Computed values

We ran r2SCAN+rVV10 on an unsupported ultrathin film of alpha-phase Al2O3 (corundum, R-3c) consisting of 12 cation layers parallel to (10-10) (Miller indices refer to a 4.8 × 4.8 × 13.0 Å cell, 2 O per 62 Å² cell on each surface replaced by 2 Cl each) (remark: not checked against measurements) and found that its surface stress along the cell's 4.75 Å edge (positive if tensile) is 0.33 N/m, its surface stress perpendicular to the cell's 4.75 Å edge (positive if tensile) is -2.01 N/m and its magnitude of the shear surface stress along the cell's 4.75 Å edge is 0.00 N/m.